DFT results

Within r²SCAN, the recoil ejection of Br from the surface of Br-modified Cu(110) (2.8 Br nm⁻² added to the bare surface) (kick along the outward normal to the Br atom, which has 2 Br-Cu bonds to the surface and is outermost, 0.72 nm² cell at 0 K) is found to have a pre-kick mean Br-Cu bond length to the surface of 2.37 Å, a pre-recoil Bader charge Q$_B$ of the Br that receives the kick of -0.45 e and a mean Bader charge ⟨q_Cu⟩ of its bonding partners before the recoil of 0.17 e.